Calculated properties

When a surface O atom (bonded to Si, and to W of the adsorbate; 0.4 Å below the adsorbate-free surface's top heavy atom) beside the adsorbed product of the step O-H* + O-W(NtBu)2(NMe2)* → (O)2W(NtBu)2* + HNMe2 (earlier: W(NtBu)2(NMe2)2 binds at O-H and loses NMe2 as HNMe2) on amorphous SiO₂ with 4.1 OH groups/nm² (coverage 0.69 per nm²) is calculated with r2SCAN ΔSCF on r2SCAN+rVV10 geometries (remark: its lab check passed, but had no case like this; one small patch, and a learned potential made the glass; the surface is metastable, as it has a lower form; the product may have lower forms), the O 1s XPS binding energy referred to the vacuum level of the surface before adsorption and calibrated to a single measured peak is 537.04 eV, the O 1s chemical shift referenced to the substrate's own O 1s line is -1.16 eV, the initial-state part of BE(O 1s) − BE(substrate O 1s) is -0.41 eV and the relaxation contribution to the O 1s chemical shift with respect to the substrate peak is -0.75 eV.
When a surface O atom (bonded to 2 H and Hf; donating an H bond to Br, donating an H bond to O; 0.1 Å below the adsorbate-free surface's top heavy atom) beside reacted HBr (split into Br (with no bond to the surface) and H (on O)) on amorphous HfO₂ with 6.7 OH groups/nm² (coverage 0.84 per nm²) is calculated with r2SCAN ΔSCF on r2SCAN+rVV10 geometries (remark: its lab check passed, but had no case like this; one small patch, and a learned potential made the glass; other products may be lower), the O 1s XPS binding energy referred to the vacuum level of the surface before adsorption and calibrated to a single measured peak is 537.49 eV, the O 1s chemical shift referenced to the substrate's own O 1s line is 3.14 eV, the initial-state part of BE(O 1s) − BE(substrate O 1s) is 1.50 eV and the relaxation contribution to the O 1s chemical shift with respect to the substrate peak is 1.64 eV.